Calculations on ordered Hf0.5Zr0.5C (space group P4/mmm) with DFT-PBE yield a volume per atom of 13 Å³ per atom.
Calculations on TiNbO4 (space group Pmn2_1) with DFT-PBEsol yield a DOS near E_F (about ±0.4 eV) of 0.423 states/eV per atom.